Mn2Fe2CoNi3 (P4mm) | DFT-PBEsol | cell volume per atom 10.4 Å3/atom
caesium (Cs) (Im-3m, No. 229), uniaxial strain ∥ [001]: -2.4%, transverse dimensions constant | vdW-DF2 | computed VBM–CBM gap 0.00 eV; vs expt.: unstrained Cs (bcc, Im-3m): band gap 0 eV (a metal, no gap)